Simulation summary

According to PET-MAD (a learned potential, unrelaxed), selenium replacing silicon at site 1 (surrounded by 2 Ti and 4 Si) in atomic plane 1 of sample 14 of an amorphous Ti0.50Si0.50 contact on silicon has a segregation energy from the bulk of -0.447 eV.